First-principles data

When Mg5ZnO6 (C2/m) is calculated with DFT (PBE), the mean atomic volume is 9.7 Å³ per atom.
We ran PET-OMAD-S (machine-learned potential) on In2Al2PSb3 (P3m1) and found that its mean atomic volume is 29.4 Å³ per atom.